perturbation theory (r2SCAN) run on Ca3Sb2 [P-3m1], temperature: 900, bands: hse06, carriers: holes, doping: 19 finished: electronic permittivity, as AMSET was given it = 7.7